First-principles data

crystal, space group, case, functional, remark, principal ¹¹⁵In hyperfine value (smallest in size) [MHz], principal ¹¹⁵In hyperfine value (middle in size) [MHz], principal ¹¹⁵In hyperfine value (largest in size) [MHz]
bixbyite In2O3, Ia-3, "Si on In's site next to interstitial O, charge 0, spin 1/2, on the In site with 6 O at a mean 2.19 Å, about C1 symmetry, nucleus: In with 6 O at 2.07 to 2.28 Å, 2.07 Å from the atom with the most spin", HSE06, this charge is never the stable one; the isotropic part lacks core polarization, -98.4, -98.9, -106
InGaZnO₄, "P2/m, no. 10", "point defect Oᵢ, Ga and Zn ordered in rows, charge +1, spin 1/2, about Cs symmetry, nucleus: In with 6 O at 2.09 to 2.27 Å, 2.99 Å from the atom with the most spin, mean of 2 alike", HSE06, the state is in doubt; the isotropic part lacks core polarization, -52.0, -69.9, -72.1